First-principles data

Compound	Space group	System	Method	Remark	Result
CaBiO3	P21/c	electrons	r2SCAN+SOC	The undoped crystal's own electrons and holes change the coefficient by 10 μV/K or more up to 10¹⁸ per cm³ at 900 K, and the second set's often at heavier doping and lower temperature too. Those values hang on the gap, and on giving electrons and holes the same relaxation time. r2SCAN usually makes a gap too narrow. HSE06 gives these bands a gap of 1.44 eV	Seebeck coefficient at 900 K (doping 1e+18 per cm³) -442 μV/K; Seebeck coefficient at 900 K (doping 1e+19 per cm³) -456 μV/K; Seebeck coefficient at 900 K (doping 1e+20 per cm³) -274 μV/K; Seebeck coefficient at 900 K (doping 1e+21 per cm³) -124 μV/K
Na₂Zn₂Si₂O₇	Ama2, #40	mobile electrons	r2SCAN+SOC	-	Seebeck coefficient at 900 K (doping 1e+18 per cm³) -536 μV/K; Seebeck coefficient at 900 K (doping 1e+19 per cm³) -340 μV/K; Seebeck coefficient at 900 K (doping 1e+20 per cm³) -158 μV/K
Zn₂Ge₃O₈	C2/m, #12	holes in the valence band	r2SCAN+SOC	-	Seebeck coefficient at 900 K (doping 1e+18 per cm³) 768 μV/K; Seebeck coefficient at 900 K (doping 1e+19 per cm³) 569 μV/K; Seebeck coefficient at 900 K (doping 1e+20 per cm³) 371 μV/K; Seebeck coefficient at 900 K (doping 1e+21 per cm³) 176 μV/K
Ruddlesden-Popper SrSm₂Al₂O₇	-	holes in the valence band	r2SCAN+SOC	-	Seebeck coefficient at 900 K (doping 1e+18 per cm³) 819 μV/K; Seebeck coefficient at 900 K (doping 1e+19 per cm³) 621 μV/K; Seebeck coefficient at 900 K (doping 1e+20 per cm³) 424 μV/K; Seebeck coefficient at 900 K (doping 1e+21 per cm³) 239 μV/K
Pb2O(SeO4)	C2/m	holes	HSE06+SOC	-	Seebeck coefficient at 900 K (doping 1e+18 per cm³) 750 μV/K; Seebeck coefficient at 900 K (doping 1e+19 per cm³) 552 μV/K; Seebeck coefficient at 900 K (doping 1e+20 per cm³) 354 μV/K; Seebeck coefficient at 900 K (doping 1e+21 per cm³) 168 μV/K
NiGeS₃	C2/m, #12	holes in the valence band	r2SCAN+SOC	The undoped crystal's own electrons and holes change the coefficient by 10 μV/K or more up to 10¹⁹ per cm³ at 900 K, and the second set's often at heavier doping and lower temperature too. Those values, of which some even have their sign reversed, hang on the gap, and on giving electrons and holes the same relaxation time. r2SCAN usually makes a gap too narrow	Seebeck coefficient at 900 K (doping 1e+18 per cm³) -251 μV/K; Seebeck coefficient at 900 K (doping 1e+19 per cm³) 502 μV/K; Seebeck coefficient at 900 K (doping 1e+20 per cm³) 399 μV/K; Seebeck coefficient at 900 K (doping 1e+21 per cm³) 205 μV/K
Ge₃SiO₈	P3₂21, #154	holes in the valence band	r2SCAN+SOC	The holes are so heavy that they may hop rather than move in bands, which the calculation assumes	Seebeck coefficient at 900 K (doping 1e+18 per cm³) 907 μV/K; Seebeck coefficient at 900 K (doping 1e+19 per cm³) 708 μV/K; Seebeck coefficient at 900 K (doping 1e+20 per cm³) 510 μV/K; Seebeck coefficient at 900 K (doping 1e+21 per cm³) 312 μV/K
Ag₂CdGeTe₂Se₂	Fmm2, #42	mobile electrons	HSE06+SOC	-	Seebeck coefficient at 900 K (doping 1e+18 per cm³) -196 μV/K; Seebeck coefficient at 900 K (doping 1e+19 per cm³) -190 μV/K; Seebeck coefficient at 900 K (doping 1e+20 per cm³) -115 μV/K